Computed values

compound & symmetry & method & remark & energy relative to the composition-weighted average of Ru₂ZnGe and Fe₂ZnGe in their P4/mmm forms [meV per atom] \\
\hline
tetragonal Fe₃RuZn₂Ge₂ & I4mm, No. 107 & PBEsol & doubtful: it includes the strain energy of another functional's geometry & 8.455 \\